DFT-LDA run on anti-ReO3 Cu3N, substitutional Cr impurity at the Cu site (Cr(Cu)), 1/24 substitution (remark: doubtful: the moment doesn't fit the electron count, so bands are partly filled on this k-mesh) finished: total spin moment m_s of the cell = 4.265 μB, maximum spin magnetic moment on a single atom = 3.534 μB
DFT (PBEsol) run on Al2Ga5P7 [Cm, no. 8], neutral antisite Ga on the P sublattice (Ga(P)) (site 4 of 7), 42-atom simulation cell (remark: doubtful: the moment doesn't fit the electron count, so bands are partly filled on this k-mesh) finished: total spin moment m_s of the cell = 1.064 μB, maximum spin magnetic moment on a single atom = 0.136 μB
DFT (r2SCAN) run on In3Ga3P5As [P3m1], neutral P vacancy (site 4 of 5), 36-atom cell finished: total spin moment m_s of the cell = 0.992 μB, maximum spin magnetic moment on a single atom = 0.109 μB
DFT (r2SCAN) run on Bi2MnS4 [P-1, no. 2], substitutional Al impurity at the Mn site (Al(Mn)) (site 2 of 2), 1/4 substitution (remark: not the ground state; doubtful: the moment doesn't fit the electron count, so bands are partly filled on this k-mesh) finished: total spin moment m_s of the cell = 14.75 μB, maximum spin magnetic moment on a single atom = 4.452 μB
rMS-RPBEl run on monoclinic TaLaO4 [P21/c, no. 14], substitutional Sn impurity at the Ta site (Sn(Ta)), 1/4 substitution finished: total spin moment m_s of the cell = 1 μB, maximum spin magnetic moment on a single atom = 0.161 μB
r2SCAN+rVV10 run on Cs2TlTiCl6 [R-3], neutral Cl vacancy, 30-atom cell finished: total spin moment m_s of the cell = 4 μB, maximum spin magnetic moment on a single atom = 1.295 μB
DFT (PBEsol) run on ZnBa2O3 [C2/c], B incorporated on the Zn sublattice, site fraction 1/4 (remark: doubtful) finished: total spin moment m_s of the cell = 0.304 μB, maximum spin magnetic moment on a single atom = 0.020 μB
DD-r2SCANH run on CrBiO3 [Pnma, no. 62], substitutional Sb impurity at the Bi site (Sb(Bi)), 1/8 substitution (remark: not the ground state) finished: total spin moment m_s of the cell = 24 μB, maximum spin magnetic moment on a single atom = 2.584 μB